{"compound": "B4P2AsSb", "space_group": "R3m", "method": "GFN1-xTB (tight binding)", "C13 [GPa]": 59.09, "C33 [GPa]": 336.6, "C44 [GPa]": 99.77, "ν (Hill average)": 0.196, "empirically predicted hardness HV [GPa]": 17.36, "polycrystalline longitudinal elastic wave velocity vl [km/s]": 8.051}
{"compound": "ZnNiY2", "space_group": "P4/mmm", "method": "DFT-PBEsol", "C13 [GPa]": 55.47, "C33 [GPa]": 117.4, "C44 [GPa]": 33.92, "ν (Hill average)": 0.302, "polycrystalline longitudinal elastic wave velocity vl [km/s]": 4.518, "shear sound speed (polycrystalline) [km/s]": 2.406}
{"compound": "Mg4CdZnO6", "space_group": "P-3m1", "method": "DFT-PBEsol", "C13 [GPa]": 88.89, "C33 [GPa]": 315.9, "C44 [GPa]": 76.13, "ν (Hill average)": 0.266, "polycrystalline longitudinal elastic wave velocity vl [km/s]": 7.379, "shear sound speed (polycrystalline) [km/s]": 4.167}
{"compound": "CuNiAs2", "space_group": "P-3m1", "method": "DFT-PBEsol", "C13 [GPa]": 81.68, "C33 [GPa]": 217.2, "C44 [GPa]": 41.63, "ν (Hill average)": 0.360, "polycrystalline longitudinal elastic wave velocity vl [km/s]": 4.876, "shear sound speed (polycrystalline) [km/s]": 2.279}
{"compound": "Cs3AuI2", "space_group": "I4/mmm", "method": "DFT-PBEsol", "C13 [GPa]": 2.22, "C33 [GPa]": 24.61, "C44 [GPa]": 2.14, "ν (Hill average)": 0.302, "polycrystalline longitudinal elastic wave velocity vl [km/s]": 1.877, "shear sound speed (polycrystalline) [km/s]": 0.999}
{"compound": "Zn2MgSe3", "space_group": "P3m1", "method": "DFT (LDA)", "C13 [GPa]": 41.24, "C33 [GPa]": 113.4, "C44 [GPa]": 18.51, "ν (Hill average)": 0.337, "polycrystalline longitudinal elastic wave velocity vl [km/s]": 4.474, "shear sound speed (polycrystalline) [km/s]": 2.219}
{"compound": "Al3GaInP5", "space_group": "R3m", "method": "DFT-PBEsol", "C13 [GPa]": 44.11, "C33 [GPa]": 160.6, "C44 [GPa]": 38.24, "ν (Hill average)": 0.274, "empirically predicted hardness HV [GPa]": 6.567, "polycrystalline longitudinal elastic wave velocity vl [km/s]": 6.531}
{"compound": "V2CAl", "space_group": "R-3m", "method": "DFT-PBEsol", "C13 [GPa]": 96.70, "C33 [GPa]": 328.5, "C44 [GPa]": 35.62, "unscreened plasma energy averaged over polarisation directions [eV]": 3.788, "intraband plasma frequency ωp (E ∥ ab) [eV]": 3.787, "c-axis unscreened plasma energy [eV]": 3.790}
{"compound": "W2CuNi", "space_group": "P4/mmm", "method": "DFT-PBEsol", "C13 [GPa]": 234.2, "C33 [GPa]": 293.6, "C44 [GPa]": 148.2, "unscreened plasma energy averaged over polarisation directions [eV]": 5.929, "intraband plasma frequency ωp (E ∥ ab) [eV]": 6.304, "c-axis unscreened plasma energy [eV]": 5.098}
{"compound": "ZnCuNiSr", "space_group": "R3m", "method": "DFT-PBEsol", "C13 [GPa]": 20.88, "C33 [GPa]": 93.32, "C44 [GPa]": 14.49, "unscreened plasma energy averaged over polarisation directions [eV]": 4.847, "intraband plasma frequency ωp (E ∥ ab) [eV]": 5.617, "direction-averaged ρλ [10⁻¹⁶ Ω m²]": 12.79}
{"compound": "AuCaBa2", "space_group": "P4/mmm", "method": "DFT-HSE06", "C13 [GPa]": 11.52, "C33 [GPa]": 30.09, "C44 [GPa]": 10.02, "ν (Hill average)": 0.269, "polycrystalline longitudinal elastic wave velocity vl [km/s]": 2.559, "shear sound speed (polycrystalline) [km/s]": 1.440}
{"compound": "ZnTa", "space_group": "P4/mmm", "method": "DFT-HSE06", "C13 [GPa]": 117.4, "C33 [GPa]": 208.2, "C44 [GPa]": 134.8, "ν (Hill average)": 0.284, "polycrystalline longitudinal elastic wave velocity vl [km/s]": 4.595, "shear sound speed (polycrystalline) [km/s]": 2.524}
{"compound": "SrAl2S4 (strontium thioaluminate)", "space_group": "I422", "method": "HISS", "C13 [GPa]": 19.20, "C33 [GPa]": 134.1, "C44 [GPa]": 25.26, "ν (Hill average)": 0.240, "polycrystalline longitudinal elastic wave velocity vl [km/s]": 5.185, "shear sound speed (polycrystalline) [km/s]": 3.034}
{"compound": "Mg2Ba2Sb2O", "space_group": "P63/mmc", "method": "DFT-PBEsol", "C13 [GPa]": 24.96, "C33 [GPa]": 66.93, "C44 [GPa]": 35.01, "ν (Hill average)": 0.246, "polycrystalline longitudinal elastic wave velocity vl [km/s]": 4.011, "shear sound speed (polycrystalline) [km/s]": 2.327}
{"compound": "AlInSc2N4", "space_group": "P3m1", "method": "DFT-PBEsol", "C13 [GPa]": 122.2, "C33 [GPa]": 152.4, "C44 [GPa]": 58.64, "ν (Hill average)": 0.349, "polycrystalline longitudinal elastic wave velocity vl [km/s]": 6.951, "shear sound speed (polycrystalline) [km/s]": 3.351}
{"compound": "Al2Co2LaB", "space_group": "P4/mmm", "method": "DFT-PBEsol", "C13 [GPa]": 69.54, "C33 [GPa]": 193.8, "C44 [GPa]": 94.14, "maximum site-projected spin moment [μB]": 0.527, "ν (Hill average)": 0.238, "polycrystalline longitudinal elastic wave velocity vl [km/s]": 6.178}